Simulation summary

hexagonal AlY4N3 (P63/mmc, No. 194) / r2SCAN meta-GGA / bulk modulus 120 GPa